C overlayer of adatoms on Al-terminated Al3Ti(110), A = 1.4 nm²; RPBE//rev-vdW-DF2 (remark: not checked against measurements; the surface itself rearranges; lies above a mixture of thinner and denser layers in rev-vdW-DF2); mean formation energy per adsorbate (2.1 per nm², against CH4(g) and H2(g)) 2.51 eV; mean formation energy per adsorbate (4.3 per nm², against CH4(g) and H2(g)) 2.29 eV
methylated amorphous SiO2 as a model for SiOCH, with 2.8 Si–CH3 nm⁻² and 1.4 OH nm⁻², reaction O-[C3H9Si]* + Ru(acac)3 → O-Ru(acac)2* + [C3H9Si]acac (Ru(acac)3 = tris(acetylacetonato)ruthenium) at a full inhibitor layer of (dimethylamino)trimethylsilane (bound by SiMe3(NMe2) + H* → SiC3H9* + C2H7N; 0.7 per nm²), supercell area of 1.45 nm²; r²SCAN+rVV10 (remark: not checked against measurements; a higher saddle may lie on the way; crowded by its periodic images; from a constrained structure, not a true saddle; one patch of a glass that a learned potential made; the slab may have a lower form); activation barrier (from the adsorbed state) 2.78 eV
1.0×10²¹ cm⁻³ B-doped SiC (polytype 4H, P63mc, Si-site dopant fraction 2.08%), periodic neutral impurity centers of 3m symmetry, hexagonal site with a first shell of 4 C, pristine r2SCAN lattice vectors, non-SOC calculation; HSE06 on r²SCAN geometries (remark: this method missed its lab check; another form is close in energy, and other methods may prefer it); optical effective mass of the holes 0.985 m_e; unscreened plasma energy 1.19 eV
amorphous InGaZnO4 surface with an OH density of 6.9 nm⁻², reaction O-H* + O-SiH2(NHtBu)* → (O)2SiH2* + tBuNH2 (later ligand exchange; following O-H* + SiH2(NHtBu)2 → O-SiH2(NHtBu)* + tBuNH2; the grafted Si is bonded to one O of the surface), surface supercell of 1.16 nm²; RPBE//r²SCAN+rVV10 (remark: r2SCAN+rVV10 missed its lab check on barriers; may be largely strain; one patch of a glass that a learned potential made; the saddle covers only part of the step); activation barrier 0.58 eV; reverse barrier (from the adsorbed products) -0.04 eV
amorphous oxide with a metal composition of In:Ga:Zn = 3:1:1, In atom (with a share of the trapped electrons; neighbours O at 2.15, 2.16, 2.20, 2.22 and 2.35 Å; nearest metal Ga at 2.96 Å; 1.93 Å from the defect) at an O vacancy (charge 0; the missing O was bonded to 2 In and 1 Ga; nearest metals Ga at 1.6 Å, In at 1.9 Å, In at 2.6 Å, In at 3.5 Å and In at 3.7 Å); LAK ΔSCF on r²SCAN geometries (remark: not checked against measurements; a learned potential made the glass; it may ionize in a larger cell); core-level In 3d binding-energy shift (relative to its element's mean in the defect-free film) -0.68 eV
hydroxylated wurtzite ZnO(0001) surface with a bridging OH density of 5.6 nm⁻², reaction O-H* + HfCl4 → O-HfCl3* + HCl (first ligand exchange), surface supercell of 1.08 nm²; r²SCAN+rVV10 (remark: not checked against measurements; the polar slab has an unscreened field); reaction energy (from the separated reactants to the separated products) -2.03 eV; reaction energy (from the separated reactants to the separated products, at the best site found) -2.39 eV
bilayer of α-In2Se3-type In2S3 (fourfold side down) in AbBcA BcCaB stacking, sites labeled bottom to top, uppercase for anions and lowercase for cations; r²SCAN+rVV10 (remark: not checked against measurements; rough, as the gap is nearly or fully closed; a layer's own planes slip at some shifts, so it may keep its form only by symmetry); valence band maximum relative to the vacuum above (at 0.25 of the way from Γ to M) -7.409 eV; share of the valence band maximum on layer 1 from the bottom 0.00 %; share of the valence band maximum on layer 2 from the bottom 100 %; conduction band minimum relative to the vacuum above (at Γ) -7.301 eV; share of the conduction band minimum on layer 1 from the bottom 96 %; share of the conduction band minimum on layer 2 from the bottom 4 %
MoOCl4* → MoOCl3* + Cl* on Mo(110) precovered with 5.3 O/nm², A = 1.12 nm²; harmonic transition-state theory on rev-vdW-DF2 (remark: this method missed its lab check on clean surfaces' barriers; it may split as it lands; the layer rearranges into a higher form than its reference, and a lower one may exist); log10 of the backward rate constant in s⁻¹ (300 °C, per site at unit coverages) 5.4
W (space group Im-3m), vacancy-mediated Sn diffusion on the W sublattice, path: the lowest for long-range travel; PBEsol (remark: this method missed its lab check); lowest principal value of the saddle's elastic dipole less the ground state's orientation average (positive if it expands the crystal) -3.9 eV; middle principal value of the saddle's elastic dipole less the ground state's orientation average (positive if it expands the crystal) 1.7 eV; highest principal value of the saddle's elastic dipole less the ground state's orientation average (positive if it expands the crystal) 6.5 eV
zinc-blende SiGe (space group F-43m), interstitial Si, an ordered alloy, charge +1, spin 1/2, about C1 symmetry, nucleus: Ge with 5 Si at 2.39 to 2.76 Å and 2 Ge at 2.49 to 2.77 Å, part of the defect, 2.39 Å from the atom with the most spin; PBEsol on HSE06 geometries (remark: this charge is never the stable one; sensitive to the k-mesh); net spin on the atom (in its Voronoi cell) 0.029 electrons
elementary step CH3CH(CH3)NC(CH3)O* + O* → CH3CH(CH2)NC(CH3)O* + OH* on Co(0001); rev-vdW-DF2 (remark: not checked against measurements); reaction energy (each species adsorbed separately) 0.27 eV
[Cr(C2H3N3)(OH)(H2O)4]2+ in water, octahedral, quartet, ligand bound by 1 ring N, protonated at ring N; ligand, in any protonation state: 1,2,4-triazole; B3LYP-D4/C-PCM with no outer waters; highest harmonic wavenumber 3801 cm-1
CF3C(O)2CHC(CF3)O(ads) on Ir(111); RPBE//rev-vdW-DF2 (remark: the same calculation in rev-vdW-DF2 missed its lab check); formation energy (against H2O(g), CH4(g), HF(g) and H2(g)) 12.80 eV
gallium zinc oxide (amorphous, 1 Ga per 5 Zn), Ga atom (bonded to 4 O; 3.26 Å from the defect) at an O vacancy (charge 0; the missing O was bonded to 1 Ga and 2 Zn; nearest metals Ga at 1.6 Å, Zn at 1.6 Å, Zn at 1.7 Å, Zn at 3.2 Å and Ga at 3.3 Å); HSE06 on r²SCAN geometries (remark: such values missed their lab check; a learned potential made the glass); quadrupole coupling C_Q of ⁷¹Ga 27.3 MHz
Ge-for-S substitution in a freestanding 1T-phase SnS2 monolayer; dielectric-dependent range-separated hybrid r²SCAN (remark: the same atoms are lower as another defect; one charge is never the lowest in HSE06 (negative U); such values missed their lab check); transition level above valence band (+2/+1) 1.71 eV; transition level below conduction band (+2/+1) 1.88 eV; transition level relative to the vacuum level (+2/+1) -6.32 eV; transition level above valence band (+1/0) 1.48 eV; transition level below conduction band (+1/0) 2.10 eV; transition level relative to the vacuum level (+1/0) -6.54 eV
4H-SiC (space group P6_3mc), Mg_Si-V_C, Si_h–C_k site pair, total magnetization 1 μ_B (q = +1) and 0 μ_B (q = 0); DD-r²SCAN; transition level above valence band (+1/0) 0.50 eV; transition level below conduction band (+1/0) 3.00 eV
H3O⁺-assisted cleavage of the Ti–N bond in Ti(OH)3-NHTi(OH)3 (a model cluster for the oxidized titanium nitride surface) by HF in water, 3 extra explicit H2O, [preassociated etchant] = 1 M, via initial coordination of the entering group to the metal; ωB97M-V/SMD//B3LYP-D4 (remark: this method missed its lab check; the metal has fewer neighbors than in many solids, so may react far more easily than its film; the metal may hold too few waters; ωB97M-V's barriers on metals are below measured ones; forms with a further bridge, which can be much lower, were left out); gas-phase electronic part of the Gibbs energy barrier at 25 °C 47.4 kJ/mol; continuum solvation part of the Gibbs energy barrier at 25 °C -11.7 kJ/mol; zero-point part of the Gibbs energy barrier at 25 °C -12.1 kJ/mol; thermal enthalpy part of the Gibbs energy barrier at 25 °C 1.8 kJ/mol; entropic (-TΔS) part of the Gibbs energy barrier at 25 °C -4.4 kJ/mol
LiIrGa2 (space group Fm-3m), (111) top surface, current along [10-1], single crystal with fully diffuse surfaces; r²SCAN + a Boltzmann size-effect model (remark: not checked against measurements; its bulk resistivity comes from a calculation that missed its lab check); thin-film resistivity at 295 K (5 nm thick) 25.5 μΩ cm; thin-film resistivity at 295 K (10 nm thick) 21.4 μΩ cm; thin-film resistivity at 295 K (20 nm thick) 19.3 μΩ cm
short-circuited Mo(110)/Pca2_1-Hf0.5Zr0.5O2(001)/Mo(110) heterostructure, 8 cation planes thick, ordered alloy, bcc Mo strained to fit the film, abrupt single-domain model, polarization counted from cubic fluorite, with 1/2 O removed and 1/2 F added for each outermost cation at its top interface; RPBE on r²SCAN+rVV10 geometries (remark: not checked against measurements; such voltages were far off in lab checks, mostly with the wrong sign); built-in voltage (top electron barrier minus bottom, at zero displacement field) -0.01 V
aqueous C6H4N3⁻, singlet; ligand, in any protonation state: benzotriazole; B3LYP-D4/C-PCM with 12 explicit outer waters; mean number of hydrogen bonds donated to the outer waters 0.0; mean number of hydrogen bonds accepted from the outer waters 4.7
amorphous oxide with a metal composition of In:Ga:Zn = 2:1:2, O atom (bonded to 3 In; 3.23 Å from the defect) at an O vacancy holding one H (charge -1; as H on metal; the missing O was bonded to 2 In, 1 Ga and 1 Zn; nearest metals Zn at 1.9 Å, In at 2.0 Å, In at 2.5 Å, Ga at 2.6 Å and Zn at 3.2 Å); HSE06 on r²SCAN geometries (remark: such values missed their lab check; a learned potential made the glass; metals trap two of the electrons, and in HSE06 such forms are almost never as stable as charge +1); quadrupole coupling C_Q of ¹⁷O 5.53 MHz
Mo6SnS8 (space group R-3), r²SCAN geometry; LAK; ballistic conductance per area (across the (0001) plane) 0.261 ×10¹⁵ S/m²; ballistic conductance per area (across the (10-10) plane) 0.209 ×10¹⁵ S/m²; ballistic conductance per area (across the (11-20) plane) 0.206 ×10¹⁵ S/m²; ballistic conductance per area (across the (10-11) plane) 0.234 ×10¹⁵ S/m²
gas-phase reaction GaClBr2⁻ → GaClBr⁻ + Br; ωB97M-V//ωB97X-D3(BJ) (remark: not checked against measurements); dissociation energy at 0 K 2.29 eV
reaction Ti(N(CH3)2)(NH3)* → Ti(N(CH3)2)(NH2)* + H* on N/Ti-terminated TiN(100); rev-vdW-DF2 (remark: the barrier may be too low, as DFT didn't follow the whole path); N-H distance in the transition state (breaking bond) 1.32 Å; magnitude of the transition state's imaginary frequency (rigid slab) 1177 cm-1; net Bader charge on the adsorbate in the transition state 0.24 e; zero-point correction to the forward barrier -0.16 eV